| Crystal | Space group | Method | Result |
|---|---|---|---|
| Na2LiAs2 | C2/m | r2SCAN meta-GGA | ⟨V_Bader⟩(Na) 10.1 Å³; ⟨V_Bader⟩(Li) 3.8 Å³; ⟨V_Bader⟩(As) 41.8 Å³ |
| LiLaNpO5 | C2/c | r2SCAN+U | magnitude of the Np spin magnetic moment with spin-orbit coupling 0.92 μ_B |
| TcBr3 | Pmmn | HSE06 hybrid DFT | calculated minimum vertical gap between the valence and conduction bands 1.53 eV |
| C7H12O10SZn | Cc | r2SCAN+rVV10 | electric field gradient (EFG) Vzz at zinc nuclei 3.38 ×10²¹ V/m²; EFG asymmetry (Zn) 0.24; absolute value of the nuclear quadrupole coupling constant of zinc 9.96 MHz; highest-frequency Zn NQR line 2.96 MHz; electric field gradient (EFG) Vzz at sulfur nuclei -3.01 ×10²¹ V/m²; EFG asymmetry (S) 0.13 |